First-principles data

## the gas-phase dissociative electron attachment e⁻ + TaCl2(OH) → TaCl2⁻ + OH
ωB97M-V//ωB97X-D3(BJ) results
remark: not checked against measurements; a ground state's spin is unsure; spin-contaminated
minimum energy thermochemically required for the reaction at 0 K: 3.86 eV

## gas-phase dissociative electron attachment e⁻ + PhNMe2 → C7H8N⁻ (SMILES C[N]c1ccccc1) + CH3, parent molecule: N,N-dimethylaniline
B2GP-PLYP-D3(BJ)//ωB97X-D3(BJ) results
remark: not checked against measurements
minimum energy thermochemically required for the reaction at 0 K: 1.36 eV